First-principles data

r²SCAN run on V₄AlC₃ MAX phase, neutral C-site vacancy finished: vacancy-induced change in total magnetic moment = 0.00 μB
r²SCAN run on Ta₄Os in I4/m, no. 87 finished: net magnetization = 0.00 μ_B/atom
r²SCAN run on CrPt₁₁Ge₂₄ in P2/m, no. 10, dilute Cr solute finished: enthalpy of solution of the dopant = 0.62 eV, enthalpy of solution of the dopant at saturation = 0.64 eV, solute misfit volume ΔV = 1.1 Å^3, vacancy–solute binding energy Eb = 0.37 eV
r²SCAN run on YSc₂O₄ in Pm, no. 6 finished: formation energy per atom = -3.62 eV atom⁻¹
r²SCAN run on RuZn₄ in I4/m, no. 87 finished: formation energy per atom = -0.09 eV atom⁻¹
HSE run on CsSrP in P4/nmm finished: calculated energy gap = 1.87 eV
r²SCAN run on YAG (Y₃Al₅O₁₂) finished: stabilisation energy of the self-trapped hole relative to the delocalised hole = 0.663 eV, ε_STH − ε_VBM = 2.06 eV
r²SCAN run on Ti₄SiN₂ in Cmcm, no. 63 finished: net magnetization = 0.00 μ_B/atom
r²SCAN run on Ir2Pd in P-3m1 finished: net transport spin polarization along the majority-spin direction = 0.00 %, minimum plasma frequency over all directions = 7.22 eV, max. eigenvalue of the ωp tensor = 8.13 eV, resistivity scaling figure of merit ρ0 × λ = 4.9 10⁻¹⁶ Ω m², resistivity–mean free path product along the most favorable axis = 4.7 10⁻¹⁶ Ω m², resistivity–mean free path product along the least favorable axis = 5.2 10⁻¹⁶ Ω m²
r2SCAN+rVV10 run on CoSnAs in Pmn21 finished: net magnetization = 0.00 μ_B/atom
r2SCAN+rVV10 run on K₃GdBr₆(101̄) surface in C2, no. 5 finished: ΔE_ads(CO) with the XC functional of this run = -0.55 eV, intramolecular bond distance in adsorbed CO = 1.123 Å
r²SCAN run on CuPtPSe₂ in Cmc2₁, no. 36 finished: B0 = 114 GPa
r²SCAN run on PrCoC₂ in Cc, no. 9 finished: mean atomic volume = 13.2 Å3/atom
r²SCAN run on Sc₄Se₂S₃ in C2/m, no. 12 finished: B0 = 73 GPa
HSE run on PtAs2 in Pa-3 finished: calculated energy gap = 0.62 eV [experimental value: band gap 0.5 eV (polycrystal, thermal gap, approximate, sintered sample, resistivity vs temperature)]
r²SCAN run on Ti4InC2 in Cmcm finished: formation energy per atom = -0.65 eV atom⁻¹